{"formula": "Co", "sg": "P63/mmc", "case": "cleavage along the (01-12) plane, cleaved between atomic layers spaced 0.97 Å apart", "xc": "DFT-PBEsol", "maximum local magnetic moment at a rigid opening of 1.4 Å [Bohr magnetons]": 1.87, "maximum local magnetic moment at a rigid opening of 1.9 Å [Bohr magnetons]": 1.89, "maximum local magnetic moment at a rigid opening of 2.6 Å [Bohr magnetons]": 1.89, "maximum local magnetic moment at a rigid opening of 3.6 Å [Bohr magnetons]": 1.89, "maximum atomic moment m_max in the large-separation limit of rigid cleavage [Bohr magnetons]": 1.88}
{"formula": "rhodium silicide RhSi", "sg": "Pnma", "case": "freestanding nanowire (growth direction [100], diameter 0.61 nm), 12 atoms per unit cell, composition Rh6Si6", "xc": "RPBE on rescaled r2SCAN geometries", "remark": "functionals differ widely on its moments", "maximum atomic magnetic moment [Bohr magnetons]": 0.00}
{"formula": "Al-Ti compound Al3Ti", "sg": "I4/mmm", "case": "freestanding nanowire (growth direction [100], diameter 1.02 nm), D0₂₂ structure, 20 atoms per repeat, Al15Ti5", "xc": "DFT-r2SCAN", "remark": "magnetic here, unlike the bulk, perhaps spuriously; functionals differ widely on its moments; a lower magnetic state may have been missed", "maximum atomic magnetic moment [Bohr magnetons]": 0.94, "lowest site magnetic moment (largest moment taken as positive) [Bohr magnetons]": -0.04, "sum of local magnetic moments per 20-atom cell [Bohr magnetons]": 2.79}
{"formula": "Ga2O3", "sg": "C2/m", "case": "cleavage on the (-201) plane, β-gallia-type structure, axes b < c < a, β = 104°, cut between atomic planes 1.07 Å apart, with Ga outermost on both sides", "xc": "DFT-r2SCAN", "maximum local magnetic moment at a rigid opening of 3.6 Å [Bohr magnetons]": 0.14, "maximum atomic moment m_max in the large-separation limit of rigid cleavage [Bohr magnetons]": 0.18}
{"formula": "Ru-Al compound RuAl", "sg": "Pm-3m", "case": "freestanding nanowire (growth direction [110], diameter 1.83 nm), 84 atoms per unit cell, composition Al42Ru42", "xc": "RPBE on rescaled r2SCAN geometries", "remark": "functionals differ widely on its moments", "maximum atomic magnetic moment [Bohr magnetons]": 1.10, "lowest site magnetic moment (largest moment taken as positive) [Bohr magnetons]": -1.10, "sum of local magnetic moments per 84-atom cell [Bohr magnetons]": 0.00}
{"formula": "niobium arsenide NbAs", "sg": "I41md", "case": "free-standing (112) slab, 0.68 nm thick,, 6 atomic planes, different top and bottom terminations (top: Nb), ordered array of 3.2 N adatoms per nm² on the upper surface", "xc": "RPBE on rescaled r2SCAN geometries", "remark": "functionals differ widely on its moments", "maximum atomic magnetic moment [Bohr magnetons]": 0.00}
{"formula": "Os-Al compound Os2Al3", "sg": "I4/mmm", "case": "free-standing (101) slab, 3.09 nm thick,, 51 atomic planes thick, aluminum outermost on each side, initially 0.59 Å from the aluminum plane beneath", "xc": "DFT-r2SCAN", "remark": "magnetic here, unlike the bulk, perhaps spuriously; functionals differ widely on its moments", "maximum atomic magnetic moment [Bohr magnetons]": 0.37, "lowest site magnetic moment (largest moment taken as positive) [Bohr magnetons]": 0.00, "sum of local magnetic moments per 51-atom cell [Bohr magnetons]": 0.88}
{"formula": "Ti", "sg": "P63/mmc", "case": "free-standing 0.7 nm thick (0001) film, 3 atomic layers", "xc": "RPBE on rescaled r2SCAN geometries", "remark": "functionals differ widely on its moments", "maximum atomic magnetic moment [Bohr magnetons]": 0.66, "lowest site magnetic moment (largest moment taken as positive) [Bohr magnetons]": -0.13, "sum of local magnetic moments per 3-atom cell [Bohr magnetons]": 1.19}
{"formula": "cobalt silicide CoSi", "sg": "P213", "case": "free-standing (111) slab, 0.76 nm thick,, H-covered top face (3 atoms per nm², ordered), Co termination cut 0.71 Å above the next Si layer, opposite face unlike it, 12 atomic planes", "xc": "RPBE on rescaled r2SCAN geometries", "remark": "functionals differ widely on its moments", "maximum atomic magnetic moment [Bohr magnetons]": 0.59, "lowest site magnetic moment (largest moment taken as positive) [Bohr magnetons]": -0.15, "sum of local magnetic moments per 25-atom cell [Bohr magnetons]": 2.84}
{"formula": "tantalum nitride Ta2N", "sg": "P-3m1", "case": "freestanding nanowire (growth direction [2-1-10], diameter 0.47 nm), 4 atoms per unit cell, composition Ta2N2", "xc": "RPBE on rescaled r2SCAN geometries", "maximum atomic magnetic moment [Bohr magnetons]": 0.26, "lowest site magnetic moment (largest moment taken as positive) [Bohr magnetons]": -0.26, "sum of local magnetic moments per 4-atom cell [Bohr magnetons]": 0.00}
{"formula": "Cu", "sg": "Fm-3m", "case": "free-standing (111) slab, 3.1 nm thick,, 15 atomic layers thick, top surface covered by an ordered oxygen overlayer at 9 atoms nm⁻²", "xc": "RPBE on rescaled r2SCAN geometries", "remark": "functionals differ widely on its moments", "maximum atomic magnetic moment [Bohr magnetons]": 0.00}
{"formula": "tantalum nitride TaN", "sg": "Fm-3m", "case": "free-standing (100) slab, 0.22 nm thick,, 1 monolayer", "xc": "DFT-r2SCAN", "remark": "magnetic here, unlike the bulk, perhaps spuriously", "maximum atomic magnetic moment [Bohr magnetons]": 0.80, "lowest site magnetic moment (largest moment taken as positive) [Bohr magnetons]": -0.06, "sum of local magnetic moments per 2-atom cell [Bohr magnetons]": 0.74}
{"formula": "molybdenum phosphide MoP", "sg": "P-6m2", "case": "free-standing (11-20) slab, 1.13 nm thick,, 7 atomic layers thick, top surface covered by an ordered fluorine overlayer at 5.6 atoms nm⁻²", "xc": "PBEsol on rescaled r2SCAN geometries", "remark": "functionals differ widely on its moments", "maximum atomic magnetic moment [Bohr magnetons]": 0.00}
{"formula": "TaP", "sg": "I41md", "case": "free-standing 0.57 nm thick (001) film, 4 atomic layers, unlike faces with the top one Ta-terminated, with 9 H atoms/nm² adsorbed in an ordered layer on the top face", "xc": "RPBE on rescaled r2SCAN geometries", "remark": "the relaxation wasn't fully converged; functionals differ widely on its moments; another spin state competes", "maximum atomic magnetic moment [Bohr magnetons]": 0.00}
{"formula": "zirconium nitride ZrN", "sg": "Fm-3m", "case": "free-standing (100) slab, 0.23 nm thick,, 1 monolayer", "xc": "PBEsol on rescaled r2SCAN geometries", "remark": "functionals differ widely on its moments", "maximum atomic magnetic moment [Bohr magnetons]": 0.00}
{"formula": "Al-Zr compound Al3Zr", "sg": "I4/mmm", "case": "freestanding nanowire (growth direction [110], diameter 0.48 nm), D0₂₃ structure, repeat unit Al4Zr2 (6 atoms)", "xc": "PBEsol on rescaled r2SCAN geometries", "maximum atomic magnetic moment [Bohr magnetons]": 0.31, "lowest site magnetic moment (largest moment taken as positive) [Bohr magnetons]": -0.01, "sum of local magnetic moments per 6-atom cell [Bohr magnetons]": 0.64}